Computed values

A N_O center in orthorhombic TeSeO4 [Ima2, No. 46] was studied in r2SCAN, against HSE06's band edges, where its classical capture barrier equals 1.25 eV and its E_peak of the acceptor emission equals 2.27 eV.